{"compound": "AlSb", "space_group": "F-43m", "system": "H_{i} center, charge +1", "method": "r²SCAN", "remark": "rough, as an atom is too loosely held to be harmonic", "on-site force constant of H along the softest direction [eV/Å²]": 0.4, "intermediate principal value of the onsite force-constant tensor Φ_ii of the hydrogen atom [eV/Å²]": 0.4, "H self-force constant along the stiffest principal axis [eV/Å²]": 12.3}